Computed values

A complex of a W-on-Hf substitution and a C-on-O substitution in m-HfO<sub>2</sub> (charge +1, spin 1/2, on the O site with 4 Hf at a mean 2.20 Å, about C1 symmetry, nucleus: O with 3 Hf at 2.15 to 2.29 Å and 1 W at 2.25 Å, 2.56 Å from the atom with the most spin) was studied in r2SCAN on HSE06 geometries (remark: this charge is never the stable one), where its quadrupole coupling eQVzz/h of ¹⁷O equals -2.45 MHz and its net spin on the atom (in its Voronoi cell) equals 0.034 electrons.